Simulation summary

Compound	Space group	Theory	Remark	Highest-frequency Γ mode without LO–TO splitting [1/cm]
hexagonal Mg2ScZn6	P6/mmm, no. 191	SevenNet-l3i5 (machine-learned potential)	without LO-TO splitting	189